Compound  Space group  Functional  Result
Hf4SiC2As  P-6m2  DFT (r2SCAN)  ħω_p (intraband, unscreened) 3.55 eV; lowest of the three principal unscreened plasma energies 2.12 eV; energy of the lowest plasmon mode 20.06 eV; plasmonic FOM (−Re ε/Im ε) at 633 nm 0.03; opaque-surface solar absorptance α_sol 47 %; T_lum (film thickness 10 nm) 29 %
In4Pd4Sr3  No. 217  DFT (r2SCAN)  ħω_p (intraband, unscreened) 2.78 eV; energy of the lowest plasmon mode 9.41 eV; plasmonic FOM (−Re ε/Im ε) at 633 nm 0.73; opaque-surface solar absorptance α_sol 36 %; T_lum (film thickness 10 nm) 41 %; mean imaginary part of the interband dielectric function from 800 to 2500 nm 52
Al12CuY4  No. 229  DFT (r2SCAN)  ħω_p (intraband, unscreened) 3.75 eV; energy of the lowest plasmon mode 14.90 eV; plasmonic FOM (−Re ε/Im ε) at 633 nm 0.08; opaque-surface solar absorptance α_sol 37 %; T_lum (film thickness 10 nm) 15 %; mean imaginary part of the interband dielectric function from 800 to 2500 nm 42
Nb2LaN4  No. 63  DFT (r2SCAN)  ħω_p (intraband, unscreened) 2.67 eV; lowest of the three principal unscreened plasma energies 1.21 eV; energy of the lowest plasmon mode 13.65 eV; onset of interband transitions 0.44 eV; opaque-surface solar absorptance α_sol 62 %; T_lum (film thickness 10 nm) 39 %